{"compound": "bare (010) surface of NiSi (space group Pnma, b < a and b < c)", "system": "surface Ni atom (bonded to 4 Si, and to N of the adsorbate; 0.4 Å above the adsorbate-free surface's top heavy atom) beside intact adsorbed HfCp(NMe2)3, 0.44 nm⁻² coverage", "method": "r²SCAN ΔSCF on r²SCAN+rVV10 geometries", "remark": "its lab check passed, but had no case like this; the thin slab distorts; the surface is metastable, as it has a lower form; its calibration, in a metal, may not carry over", "core-level Ni 2p3/2 binding energy (from the Fermi level, calibrated to one measured line) [eV]": 853.06}
{"compound": "low-cristobalite SiO₂ (101) facet terminated by single silanols at 4.9/nm²", "system": "Ni atom (in C5H5Ni; bonded to 5 C, and to O of the surface) of the adsorbed product of the step O-H* + NiCp2 → O-Ni(C5H5)* + CpH, 0.61 nm⁻² coverage", "method": "HSE06 ΔSCF on r²SCAN+rVV10 geometries", "remark": "its lab check passed, but had no case like this; its calibration, in a metal, may not carry over; the product may have lower forms; less sure, as electrons probably drifted into a level that the hole pulls down; about the mean of a spin-split line; functionals disagree widely; less sure for a transition metal in a compound", "core-level Ni 2p3/2 binding energy (from the vacuum level of the adsorbate-free surface, calibrated to one measured line) [eV]": 861.60}